Simulation summary

PBEsol gives YNbO4 [Cmmm] (at 5 GPa) a directionally averaged hole effective mass (harmonic mean) of 2.097 m_e.
PBEsol predicts that intermetallic RhCuAl$_{4}$ [No. 123] (at 12 GPa) has a calculated band gap of 0.00 eV.
HSE06@PBE gives lead zirconium tin oxide (Pb$_{2}$ZrSnO$_{6}$) [No. 25] (+1% biaxial strain parallel to (001), zero out-of-plane strain) a calculated lowest direct bandgap of 3.333 eV.
PBE predicts that TlYbSSe [No. 160] (remark: 4f levels left out) has a calculated band gap of 0.00 eV.
LDA predicts that manganese rhodium nitride (Mn$_{3}$RhN) [No. 221] (remark: doubtful: a missing or small moment may come from starting with too little spin, or none) has a formation energy per atom of -0.35 eV per atom.
HSE06 predicts that ordered Al$_{0.5}$In$_{1.5}$SbN [No. 35] (at 3 GPa) has a calculated band gap of 0.00 eV.
r2SCAN+rVV10 gives NaCs$_{2}$SbCl$_{6}$ [No. 123] (P4/mmm atomic arrangement with 33% mixed pairs) (remark: doubtful: it includes the strain energy of another functional's geometry) a relative energy E$_{rel}$ (reference: Fm$\bar{3}$m ordering) of 69.86 meV per atom.
PBE+D3(BJ) predicts that ordered MoS$_{1.5}$Se$_{0.5}$ [No. 11] ([010] axis strained uniaxially by +1%) has a longest center-to-vertex distance in the Se coordination polyhedron of 2.525 Å and an average strain perpendicular to the loading direction of -0.186 %.